- one CO2 molecule on a free-standing h-BN sheet one atomic layer thick with a hole made by removing 16 atoms in four pyrene-fused rings, its 10 edge atoms each bearing a single H, the relaxed defect's two sides differ, and one is called the upper, at the transition state for passing through: r²SCAN+rVV10 pore expansion (mean in-plane displacement of the nearest atoms away from the guest) 0.00 Å, largest sheet-atom displacement 0.49 Å, strain energy of the sheet 0.01 eV, net spin magnetic moment μs 0.00 Bohr magnetons